Calculated properties

Q: What does PBEsol+DMFT give for TiW2MoCo8 (space group P3m1)?
A: The max. long-lived d moment (PM state) is 0.409 μ_B, the largest instantaneous d-shell magnetic moment is 1.801 μ_B and the mass enhancement m*/m is 1.474.

Q: What does rev-vdW-DF2 give for GeHfS2Te2 (space group P-3m1)?
A: The atomic volume is 23.9 Å³/atom.

Task: estimate the GAM result for Ga2Al4P3As3 (space group P3m1) (remark: without LO-TO splitting).
Answer: maximum zone-center phonon frequency (no LO-TO splitting) 451 1/cm

Q: What does hybrid DFT (HSE06) give for TlSrF3 (space group Pm-3m) (in the TlYbF3 lattice)?
A: The E_onset (α = 10 μm⁻¹) is 5.821 eV, the reflectance at 589 nm is 6.436 %, the n at 589 nm is 1.680, the Im(ñ) at 589 nm is 0.000, the n at 193 nm is 2.185 and the Im(ñ) at 193 nm is 0.334.

Task: estimate the optPBE-vdW result for Ta4MoRuC2N4 (space group Cm) (+1% equibiaxial strain in (001)).
Answer: density of states within about 0.4 eV of the Fermi energy 0.451 states/eV per atom, energy relative to the unstrained structure 2.845 meV per atom and mean in-plane normal stress in the tension-positive convention 4.066 GPa

Task: estimate the DFT (PBEsol) result for PaAsSe (space group P4/nmm).
Answer: enthalpy of formation -1.16 eV per atom

Q: What does HSE12 give for VAu5As (space group P4/mmm) (in the VPd5As lattice) (remark: doubtful: the cell isn't fully relaxed)?
A: The density of states within about 0.2 eV of the Fermi energy is 0.371 states/eV per atom, the spin polarisation in the vicinity of the Fermi level is 22.16 % and the largest on-site spin moment is 2.797 μ_B.

Task: estimate the DFT (PBEsol) result for Fe3B (space group I-42m).
Answer: minimum optical phonon frequency ω_min at the Γ point (imaginary modes negative) 62.28 1/cm

Task: estimate the DFT (r2SCAN) result for ZrZnPbAl (space group Pmmm).
Answer: atomic volume 19.6 Å³/atom

Task: estimate the HSE06+D3 result for Mo3S4Se2 (space group Cm) (+3% biaxial strain in the (001) plane).
Answer: longest Mo–neighbour distance in the first coordination sphere 2.518 Å and out-of-plane strain ε_⊥ for the (001) orientation -2.822 %

Task: estimate the DFT (PBEsol) result for ordered Pb2Se2.5S0.5 (space group C2/m) (in the Sn4Se5S lattice).
Answer: average nearest-neighbor distance 2.736 Å and Pb-site bond length averaged over the 6 nearest neighbours 2.943 Å

Task: estimate the DFT (r2SCAN) result for La6C2BiSb (space group Fm-3m).
Answer: atomic volume 28.2 Å³/atom